Formula & Symmetry & Method & Result \\
\hline
monoclinic TaNb$_{3}$V & #12 & r2SCAN & density of states at the Fermi energy including spin-orbit interaction 1.07 per eV per atom; atomization energy per atom with SOC 6.22 eV/atom \\
monoclinic TlCuPuBr$_{5}$ & #15 & r2SCAN+U & ΔE$_{hull}$ 52 meV atom⁻¹; mass density 5.48 g/cm³ \\